Simulation summary

NaLiMgSe2 in P3m1, in the NaLiMgS2 lattice by DFT-HSE06 -> calculated direct band gap 3.644 eV
La2Ge2S in R-3m by PET-OMAD-S (machine-learned potential) -> minimum optical phonon frequency ω_min at the Γ point (imaginary modes negative) 86.02 cm-1
SrPt3P in I4mm by DFT-HSE06 -> cell volume per atom 18.2 Å3/atom
Cs3VO4 in Imm2 by DFT-HSE06 -> minimum optical phonon frequency ω_min at the Γ point (imaginary modes negative) 27.73 cm-1
Sr2HfPtO6 in C2/m, biaxially strained by +1.5% in the (001) plane by DFT-PBEsol -> total (electronic + ionic) dielectric constant 21.0
InAl3P3As in Pmm2 by DFT-PBEsol (remark: without LO-TO splitting) -> ω_max(Γ) 438 cm-1
Mo3S3Se2Te in P3m1 by GFN1-xTB (tight binding) (remark: doubtful: it relaxed to a cell whose proportions differ from the given one's by over 8%) -> electron band mass 0.87 m0
Sr4S3O in C2/m by DD-PBE0 -> calculated direct band gap 3.998 eV